Simulation summary

crystal  space group  system  theory  remark  result
Pt2Co3Cu3  C222, orthorhombic  -  DFT (r2SCAN)  -  average DOS within approximately ±0.4 eV of the Fermi level 0.629 states/eV per atom; spin polarization near the Fermi level -56.28 %; VRH shear modulus G 53.82 GPa; Hill Young's modulus EH 147.4 GPa; ω_max(Γ) of the simulation cell 259.9 cm⁻¹; maximum spin magnetic moment on a single atom 2.113 μ_B
BaMg2Ag4  I4/mmm, tetragonal  -  DFT (r2SCAN)  -  average DOS within approximately ±0.4 eV of the Fermi level 0.364 states/eV per atom
Ni2Cu5Al  Pbam, orthorhombic  neutral Cu vacancy (site 3 of 3), 32-atom cell  WC  -  average DOS within approximately ±0.4 eV of the Fermi level 0.350 states/eV per atom
Hf6C5  R-3m, rhombohedral  neutral interstitial Hf, 33-atom cell  hybrid DFT (HSE06)  -  average DOS within approximately ±0.4 eV of the Fermi level 0.347 states/eV per atom
δ′-Ti2N  -  -  BLYP  -  average DOS within approximately ±0.4 eV of the Fermi level 0.511 states/eV per atom
V2GaC  P6_3/mmc, hexagonal  Al substituting for vanadium, 1 in 16  DFT-LDA  -  average DOS within approximately ±0.4 eV of the Fermi level 0.549 states/eV per atom
WMo2Al  P4_2/mmc, tetragonal  Ta substituting for W, 1 in 8  hybrid DFT (HSE06)  -  average DOS within approximately ±0.4 eV of the Fermi level 0.330 states/eV per atom
MnPdNi4  P-1, triclinic  -  HSEsol  -  average DOS within approximately ±0.4 eV of the Fermi level 0.318 states/eV per atom; spin polarization near the Fermi level -35.59 %; maximum spin magnetic moment on a single atom 3.972 μ_B
Pt2Ni3Al5  P4/mmm  neutral Ni vacancy (14-fold site), 40-atom cell  DFT (PBEsol)  -  average DOS within approximately ±0.4 eV of the Fermi level 0.394 states/eV per atom
Ta2CuAl5  P4/mmm, tetragonal  Au substituting for Cu, 1 in 4  hybrid DFT (HSE06)  -  average DOS within approximately ±0.4 eV of the Fermi level 0.401 states/eV per atom
Mg3Zn8Ga  Cm, monoclinic  neutral Zn vacancy (site 5 of 6), 36-atom cell  HSE12  -  average DOS within approximately ±0.4 eV of the Fermi level 0.234 states/eV per atom
LaZn4  Cmcm, orthorhombic  neutral La vacancy, 30-atom cell  BEEF-vdW  -  average DOS within approximately ±0.4 eV of the Fermi level 0.634 states/eV per atom
La2Zn4SnGe3  P-4m2, tetragonal  -  DFT (PBEsol)  -  average DOS within approximately ±0.4 eV of the Fermi level 0.425 states/eV per atom
MoIr2Al8  Immm  -  r2SCAN+rVV10  -  average DOS within approximately ±0.4 eV of the Fermi level 0.234 states/eV per atom
MgZr9In2  P4/mmm, tetragonal  Ca substituting for Mg, 1 in 4  HSEsol  -  average DOS within approximately ±0.4 eV of the Fermi level 0.777 states/eV per atom
PdCoO2 delafossite  -  -  PBEsol+SOC  -  average DOS within approximately ±0.4 eV of the Fermi level 0.360 states/eV per atom
cubic Laves phase LaAl2  -  Ge substituting for Al, 1 in 16  r2SCAN+D3(BJ)  -  average DOS within approximately ±0.4 eV of the Fermi level 0.538 states/eV per atom
La2Pt3InSi4  P-4m2  neutral Pt vacancy (5-fold site), 30-atom cell  DFT (r2SCAN)  -  average DOS within approximately ±0.4 eV of the Fermi level 0.335 states/eV per atom
Ta2WMoSe8  P1, triclinic  neutral Mo-on-Se antisite defect (site 7 of 8), 24-atom cell  r2SCAN+rVV10  -  average DOS within approximately ±0.4 eV of the Fermi level 0.322 states/eV per atom
MgCu2SnTe4  P-42m, tetragonal  neutral Sn vacancy, 32-atom cell  BEEF-vdW  -  average DOS within approximately ±0.4 eV of the Fermi level 0.539 states/eV per atom
ZrTiSeTe3  Pm, monoclinic  Fe substituting for Ti, 25% Fe  r2SCAN+rVV10  -  average DOS within approximately ±0.4 eV of the Fermi level 0.360 states/eV per atom; spin polarization near the Fermi level 1.94 %; M_tot per cell 4.5 μ_B; maximum spin magnetic moment on a single atom 3.582 μ_B
V8Rh  I4/mmm  Ti substituting for V (next to 8 V), 1 in 24  HISS  -  average DOS within approximately ±0.4 eV of the Fermi level 0.731 states/eV per atom
MgScPdNi  F-43m, cubic  -  GAM  -  average DOS within approximately ±0.4 eV of the Fermi level 0.680 states/eV per atom
Cu2CdSnSe2Te2  Fmm2, orthorhombic  Ag substituting for Cu, 1 in 8  rev-vdW-DF2  -  average DOS within approximately ±0.4 eV of the Fermi level 0.164 states/eV per atom
Cu2Al3  P-3m1, trigonal  -  MVS  -  average DOS within approximately ±0.4 eV of the Fermi level 0.213 states/eV per atom
SrNiGe3  I4mm, tetragonal  Fe substituting for Ni, 1 in 5  HISS  doubtful: the cell isn't fully relaxed  average DOS within approximately ±0.4 eV of the Fermi level 0.259 states/eV per atom
Sr2IrGaO6  C2/m, monoclinic  neutral Sr vacancy, 30-atom cell  vdW-DF2  -  average DOS within approximately ±0.4 eV of the Fermi level 0.566 states/eV per atom; spin polarization near the Fermi level -2.79 %; M_tot per cell 2.976 μ_B; maximum spin magnetic moment on a single atom 0.626 μ_B
Pd7B3  P6_3mc, hexagonal  -  vdW-DF2  -  average DOS within approximately ±0.4 eV of the Fermi level 0.377 states/eV per atom
body-centered cubic Mo  -  substitutional Sr impurity, 1.85% Sr  DFT (r2SCAN)  -  average DOS within approximately ±0.4 eV of the Fermi level 0.600 states/eV per atom
WPt3Ag2  P4/mmm, tetragonal  -  DFT (PBEsol)  -  average DOS within approximately ±0.4 eV of the Fermi level 0.609 states/eV per atom
Co11Pb5  Pm-3m, cubic  -  DFT (PBEsol)  -  average DOS within approximately ±0.4 eV of the Fermi level 1.278 states/eV per atom; spin polarization near the Fermi level -62.80 %; maximum spin magnetic moment on a single atom 1.669 μ_B; MAE (positive for easy axis) 0.000 meV atom⁻¹; MAE density (easy axis if positive) 0.000 MJ/m³; orbital moment m_orb of the most strongly magnetic element 0.103 μ_B
SrCo2GeN  Cmcm  neutral Co-on-Ge antisite, 30-atom cell  r2SCAN+rVV10  doubtful: the cells may be in different spin or electronic states, so their differences needn't come from the stated change  average DOS within approximately ±0.4 eV of the Fermi level 0.451 states/eV per atom; spin polarization near the Fermi level 7.70 %; M_tot per cell 3.167 μ_B; maximum spin magnetic moment on a single atom 2.133 μ_B